formula	space group	method	imaginary part of the film's refractive index at 532 nm	n (film, λ = 532 nm)
cubic HgMg3Te4	P-43m	r²SCAN with the gap of HSE06, with independent particles	0.23	2.98
trigonal barium antimonate (BaSb2O6)	P-31m	r²SCAN with the gap of HSE06, with independent particles	0.00	1.82
scheelite-type barium molybdate	-	r²SCAN with the gap of HSE06, with independent particles	0.00	1.99
tetragonal PZT 50/50 (Pb2ZrTiO6)	P4mm	r²SCAN with the gap of HSE06, with independent particles	0.00	2.48
orthorhombic AuK3Ge4	Pmmn	r²SCAN with the gap of HSE06, with independent particles	1.38	3.29
trigonal Nb6Mg3O11	P-3m1	r²SCAN with the gap of HSE06, with independent particles	0.07	3.23
ilmenite CdTiO3	R-3	r²SCAN with the gap of HSE06, with independent particles	0.00	2.26
Ra4Zr3TiO12	P4/mmm	r²SCAN with the gap of HSE06, with independent particles	0.00	2.19
orthorhombic Bi4CaO9	Cmc21	r²SCAN with the gap of HSE06, with independent particles	0.24	2.71
rhombohedral TaNaN2	R-3m	r²SCAN with the gap of HSE06, with independent particles	0.00	3.02
In3AlN4	Cm	r²SCAN with the gap of HSE06, with independent particles	0.34	2.53
cubic barium stannate	-	r²SCAN with the gap of HSE06, with independent particles	0.00	2.07
ZnCN2	I-42d	r²SCAN with the gap of HSE06, with independent particles	0.00	1.90
BaZn7O8	P3m1	r²SCAN with the gap of HSE06, with independent particles	0.00	2.11
orthorhombic TiHf3Ba4O12	Amm2	r²SCAN with the gap of HSE06, with independent particles	0.00	2.08
tetragonal In2Ba3O5F2	I4/mmm	r²SCAN with the gap of HSE06, with independent particles	0.00	1.90